r2SCAN+U shifted to the HSE06 gap gives rhombohedral KLi₆WO₆ [R-3m] a calculated blueshift of the absorption onset from the bandgap of 2.53 eV, a photon energy hν at the 10 per micron onset of direct absorption of 4.43 eV, an α_dir(589 nm) of 0.22 per μm and an ideal solar cell efficiency η (thickness L = 0.5 μm, direct absorption) of 3.2 %.

r2SCAN shifted to the HSE06 gap predicts that orthorhombic Ca₂ZnCrN₄ [Pmn2₁] has a calculated blueshift of the absorption onset from the bandgap of 0.21 eV, a photon energy hν at the 10 per micron onset of direct absorption of 2.94 eV, an α_dir(589 nm) of 0.00 per μm and an ideal solar cell efficiency η (thickness L = 0.5 μm, direct absorption) of 16.9 %.

r2SCAN+rVV10 shifted to the HSE06 gap gives orthorhombic CsRbPdI₄ [Pmmm] a calculated blueshift of the absorption onset from the bandgap of 0.90 eV, a photon energy hν at the 10 per micron onset of direct absorption of 2.95 eV, an α_dir(589 nm) of 0.00 per μm and an ideal solar cell efficiency η (thickness L = 0.5 μm, direct absorption) of 5.4 %.

r2SCAN+rVV10 shifted to the HSE06 gap gives monoclinic Cs₂Bi₂SnS₆ [C2/m] a calculated blueshift of the absorption onset from the bandgap of 0.30 eV, a photon energy hν at the 10 per micron onset of direct absorption of 3.19 eV, an α_dir(589 nm) of 0.00 per μm and an ideal solar cell efficiency η (thickness L = 0.5 μm, direct absorption) of 12.7 %.

r2SCAN shifted to the HSE06 gap predicts that trigonal CaOs₂O₆ [P-31m] has a calculated blueshift of the absorption onset from the bandgap of 0.27 eV, a photon energy hν at the 10 per micron onset of direct absorption of 2.75 eV, an α_dir(589 nm) of 0.00 per μm and an ideal solar cell efficiency η (thickness L = 0.5 μm, direct absorption) of 8.1 %.

r2SCAN+U+rVV10 shifted to the HSE06 gap gives monoclinic Cs₅RbZnCoO₅ [Cm] a calculated blueshift of the absorption onset from the bandgap of 0.45 eV, a photon energy hν at the 10 per micron onset of direct absorption of 3.65 eV, an α_dir(589 nm) of 0.00 per μm and an ideal solar cell efficiency η (thickness L = 0.5 μm, direct absorption) of 5.5 %.

r2SCAN+rVV10 shifted to the HSE06 gap gives monoclinic Tl₂PrPmSe₄ [P2/m] (remark: 4f levels left out) a calculated blueshift of the absorption onset from the bandgap of 1.02 eV, a photon energy hν at the 10 per micron onset of direct absorption of 3.40 eV, an α_dir(589 nm) of 0.0055 per μm and an ideal solar cell efficiency η (thickness L = 0.5 μm, direct absorption) of 5.7 %.

r2SCAN shifted to the HSE06 gap + SOC predicts that orthorhombic AgBi₂InSe₅ [Cmc2₁] has a calculated blueshift of the absorption onset from the bandgap of 0.22 eV, a photon energy hν at the 10 per micron onset of direct absorption of 1.94 eV, an α_dir(589 nm) of 17 per μm and an ideal solar cell efficiency η (thickness L = 0.5 μm, direct absorption) of 27.3 %.